First-principles data

| formula | system | theory | remark | average bond length for the stretching mode [Å] | k_∥ (Cartesian, interatomic, along the bond) [eV/Å²] | H···O hydrogen bond distance [Å] |
|---|---|---|---|---|---|---|
| OH-terminated α-cristobalite SiO2(101) with 4.9 single Si-OH groups per nm² | band of the O-H stretch of hydrogen-bonded OH bonded to La and Si (the lower in wavenumber of 2 such; one mode per cell) at the reacting site before the step La-O-H* + Hf(NMe2)4 → La-O-Hf(NMe2)3* + HNMe2 (earlier: LaCp3 binds at O-H and loses Cp as CpH, then H2O replaces the grafted group's Cp with OH, releasing CpH (twice)), computational cell 1.6 nm² in area | r2SCAN+rVV10 | other bonds also changed, which the equation doesn't show | 1.006 | 31.3 | 1.68 |